## disilicon dinitride oxide [Cmc21, #36], Ni diffusing interstitially, path: the lowest for long-range travel along one line, charge 0
DFT-HSE06 results
remark: a rival form or path lies close; not checked against measurements
lowest principal value of the saddle's elastic dipole less the ground state's orientation average (positive if it expands the crystal): 1.2 eV
middle principal value of the saddle's elastic dipole less the ground state's orientation average (positive if it expands the crystal): 2.4 eV
highest principal value of the saddle's elastic dipole less the ground state's orientation average (positive if it expands the crystal): 4.8 eV

## gallium monophosphide, C diffusing interstitially, path: the lowest for long-range travel, charge +2
DFT-HSE06 results
remark: not checked against measurements
lowest principal value of the saddle's elastic dipole less the ground state's orientation average (positive if it expands the crystal): -5.0 eV
middle principal value of the saddle's elastic dipole less the ground state's orientation average (positive if it expands the crystal): 2.9 eV
highest principal value of the saddle's elastic dipole less the ground state's orientation average (positive if it expands the crystal): 8.8 eV

## aluminium arsenide, vacancy-assisted diffusion of substitutional Sn on Al sites, path: the lowest for long-range travel, charge -2
DFT-HSE06 results
remark: a rival form or path lies close; not checked against measurements
lowest principal value of the saddle's elastic dipole less the ground state's orientation average (positive if it expands the crystal): -5.2 eV
middle principal value of the saddle's elastic dipole less the ground state's orientation average (positive if it expands the crystal): -1.0 eV
highest principal value of the saddle's elastic dipole less the ground state's orientation average (positive if it expands the crystal): 4.0 eV

## cuprite (red copper oxide), N diffusing interstitially, path: the lowest for long-range travel, charge +1
DFT-r2SCAN results
remark: a rival form or path lies close; the supercell may bias an open shell's anisotropy; not checked against measurements
lowest principal value of the saddle's elastic dipole less the ground state's orientation average (positive if it expands the crystal): -6.2 eV
middle principal value of the saddle's elastic dipole less the ground state's orientation average (positive if it expands the crystal): -3.9 eV
highest principal value of the saddle's elastic dipole less the ground state's orientation average (positive if it expands the crystal): -0.2 eV

## gold, vacancy-assisted diffusion of substitutional Mo on Au sites, path: the lowest for long-range travel
RPBE results
remark: the same calculation in PBEsol missed its lab check
lowest principal value of the saddle's elastic dipole less the ground state's orientation average (positive if it expands the crystal): 1.1 eV
middle principal value of the saddle's elastic dipole less the ground state's orientation average (positive if it expands the crystal): 2.1 eV
highest principal value of the saddle's elastic dipole less the ground state's orientation average (positive if it expands the crystal): 7.4 eV

## monoclinic ZrO2 [P21/c], Ta migration by the interstitial mechanism, path: the lowest for long-range travel along one line, charge +2
DFT-HSE06 results
remark: a rival form or path lies close; the supercell may bias an open shell's anisotropy; not checked against measurements
lowest principal value of the saddle's elastic dipole less the ground state's orientation average (positive if it expands the crystal): -10.3 eV
middle principal value of the saddle's elastic dipole less the ground state's orientation average (positive if it expands the crystal): 4.6 eV
highest principal value of the saddle's elastic dipole less the ground state's orientation average (positive if it expands the crystal): 16.9 eV

## diamond (carbon), vacancy-assisted diffusion of substitutional Te on C sites, path: the lowest for long-range travel, charge 0
DFT-HSE06 results
remark: depends on the cell's size; the same calculation in r2SCAN missed its lab check
lowest principal value of the saddle's elastic dipole less the ground state's orientation average (positive if it expands the crystal): -39.5 eV
middle principal value of the saddle's elastic dipole less the ground state's orientation average (positive if it expands the crystal): 24.9 eV
highest principal value of the saddle's elastic dipole less the ground state's orientation average (positive if it expands the crystal): 41.7 eV

## anatase titanium(IV) oxide [I41/amd, #141], He diffusing interstitially, path: the lowest for long-range travel, charge 0
DFT-r2SCAN results
remark: not checked against measurements
lowest principal value of the saddle's elastic dipole less the ground state's orientation average (positive if it expands the crystal): -1.4 eV
middle principal value of the saddle's elastic dipole less the ground state's orientation average (positive if it expands the crystal): 2.2 eV
highest principal value of the saddle's elastic dipole less the ground state's orientation average (positive if it expands the crystal): 2.4 eV